Simulation summary

Task: estimate the PET-OMat-S (machine-learned potential) result for CoPdGe₂ (#14) (2 + 2 superlattice).
Answer: bulk modulus 138 GPa

When ZrN (Fm-3m) is measured, the bulk modulus is 248 GPa.
Task: estimate the r²SCAN result for rock-salt ZrN (#225).
Answer: bulk modulus 264 GPa